Computed values

According to RPBE//rev-vdW-DF2, MoO2Cl2 adsorbed on Mo(321) with an Cl precoverage of 7.2 nm⁻² (lateral cell area: 1.11 nm²) (remark: the same calculation in rev-vdW-DF2 missed its lab check on clean surfaces; the layer rearranges into a higher form than its reference, and a lower one may exist; an adsorbed state may be short-lived; it may split as it lands) has a change in adsorption energy relative to the clean surface (positive = weaker binding) of 3.74 eV.

According to rev-vdW-DF2, SiH4 adsorbed on Si-terminated CoSi2(111) precovered with 5.4 Co per nm² (1.12 nm² cell) (remark: this method missed its lab check on clean surfaces; an adsorbed state may be short-lived; it may split as it lands; it binds differently on the clean surface) has a change in adsorption energy relative to the clean surface (positive = weaker binding) of -1.50 eV.